Computed values

At the PBE0-D3(BJ)//ωB97X-D3(BJ) level, the gas-phase dissociative ionization e⁻ + ZnCl(NEt2) → ZnCl + NEt2⁺ (rearranged) + 2 e⁻ (remark: not checked against measurements) shows a thermochemical onset at 0 K of 7.98 eV.
At the optB88-vdW//rev-vdW-DF2 level, the reaction CH3NC(CH3)O* → CH3C(O)NCH2* + H* on Ru(0001) (remark: not checked against measurements) shows a reaction energy relative to isolated adsorbed species, without coadsorbate interactions of -0.24 eV.
At the ωB97M-V//ωB97X-D3(BJ) level, cleavage of the GeClI–I bond in gas-phase GeClI$_{2}$ (remark: not checked against measurements) shows a bond dissociation energy (BDE) at 0 K of 0.82 eV.
According to a collision-limit estimate on ωB97M-V//PBE0-D3(BJ), the gas-phase reaction Ta(NEt)(NEt2)3 → Ta(NEt)(NEt2)2 + NEt2 (remark: not checked against measurements) has an upper limit of log10 k∞ (k∞ in s⁻¹) at 200 °C of -20.9, an upper limit of log10 k∞ (k∞ in s⁻¹) at 300 °C of -13.6 and an upper limit of log10 k∞ (k∞ in s⁻¹) at 400 °C of -8.5.